Calculated properties

We ran r²SCAN+rVV10 on Cl-covered Au(111) at a coverage of 4.6 Cl atoms/nm², starting from the clean surface (0.87 nm² cell) (remark: from a provisional projection) and found that its average ICOHP between an added Cl atom in an fcc hollow and its 3 bonded Au neighbors is -0.93 eV and its mean Cl–Au bond index ICOBI at the fcc adsorption site (added Cl coordinated by 3 Au) is 0.16.